Calculated properties

Calculations on YSi (space group Pnma) with r²SCAN yield a R(450 nm) of 45 %, a R(550 nm) of 42 %, a R(633 nm) of 42 % and a R(650 nm) of 43 %. With r²SCAN+U, we obtain for MnTa2(P2O7)3 (space group P2_1/c, no. 14) a Mn spin moment magnitude (with SOC) of 4.25 μ_B and a net spin moment μ_S from a spin-orbit calculation of 5.00 μB per formula unit. With r²SCAN, we obtain for ErAgSn (space group P6_3mc, no. 186) a Sn 5p orbital occupancy per atom of 3.3 and an occupied Sn 5p band centre relative to E_F of -2.75 eV. Calculations on Cu3Co3Te2O12 (space group I2_13, no. 199) with r²SCAN+U yield a Te 5p orbital occupancy per atom of 1.3, an occupied Te 5p band center relative to the valence band maximum of -6.32 eV, an O 2p orbital occupancy per atom of 5.1 and an occupied O 2p band center relative to the valence band maximum of -3.52 eV.